At the transition-state theory on HSE06-D3(BJ)//r²SCAN+rVV10 level, the etch step (*O)3Si(OH) + HF(g) + NH3(g) → (*O)3SiF + H2O(g) + NH3(g) (HF replacing OH, with NH3 as the proton's relay) on amorphous SiO2 surface bearing 4.1 OH per square nanometre (Si site with initial Si–O bond lengths of 1.60, 1.63, 1.64 and 1.64 Å, cell area 1.45 nm²) (remark: r2SCAN+rVV10 missed its lab check on barriers; a higher saddle may lie on the way; one patch of a glass that a learned potential made; one site of one small amorphous model; the products lie above the transition state; the surface is metastable, as it has a lower form) shows a log10 of the first-order rate constant in s⁻¹ for reaction of the adsorbed reactant at 25 °C of -4.2, a log10 of the first-order rate constant in s⁻¹ for reaction of the adsorbed reactant at 250 °C of 3.0 and a log10 of the first-order rate constant in s⁻¹ for reaction of the adsorbed reactant at 600 °C of 6.9.
At the transition-state theory on RPBE//r²SCAN+rVV10 level, the reaction CH3* + H* → CH4(g) (recombinative desorption) at neighbouring atoms of two dimers in one row (Si-CH3 and Ge-H) on otherwise hydrogen-covered silicon (001)-(2×1) surface (A = 2.36 nm² per surface cell) (remark: r2SCAN+rVV10 missed its lab check on barriers; a state with two lone dangling bonds may have a lower, spin-polarized form) shows a decadic logarithm of the kinetic constant for passing over the barrier, k in s⁻¹, at 400 °C of -5.6, a decadic logarithm of the kinetic constant for passing over the barrier, k in s⁻¹, at 600 °C of -1.3, a decadic logarithm of the kinetic constant for passing over the barrier, k in s⁻¹, at 800 °C of 1.5 and a decadic logarithm of the kinetic constant for passing over the barrier, k in s⁻¹, at 1000 °C of 3.3.
At the transition-state theory on HSE06-D3(BJ)//r²SCAN+rVV10 level, the etch step (*Ge)(*Si)SiCl2 + Cl(g) → (*Si)SiCl3 + *Ge• (Cl• breaking the Si-Ge back bond, from the Si side; once the site has reacted with 1 Cl2; Ge in place of one of the site's Si neighbours) on mono-Cl-terminated Si(100)-(2×1) (one Cl bonded to each dimer atom) (surface area of 1.18 nm² per cell) (remark: this method missed its lab check on barriers; includes the strain of a crowded layer; semilocal DFT tends to lower or remove radicals' barriers) shows a log10 of the first-order rate constant in s⁻¹ for reaction of the adsorbed reactant at 25 °C of 9.8, a log10 of the first-order rate constant in s⁻¹ for reaction of the adsorbed reactant at 250 °C of 10.8 and a log10 of the first-order rate constant in s⁻¹ for reaction of the adsorbed reactant at 600 °C of 11.3.